Computed values

| Crystal | Case | Method | Remark | Lattice thermal conductivity at 200 K [W/(m K)] | Lattice thermal conductivity at 400 K [W/(m K)] | Lattice thermal conductivity at 600 K [W/(m K)] |
|---|---|---|---|---|---|---|
| 4H-SiC | substitutional antimony on the silicon site, 4H polytype, Si(h) site, q = +1, no phonon-carrier scattering, defect concentration 1×10²⁰ cm⁻³, directionally averaged | HSE06 (partly with r2SCAN force constants) + T-matrix and Boltzmann transport | the same calculation in r2SCAN missed its lab check on dopants that give free carriers; the defect's scattering is probably a little low; from a small supercell, whose images affect the defect strongly | 261 | 133 | 93.0 |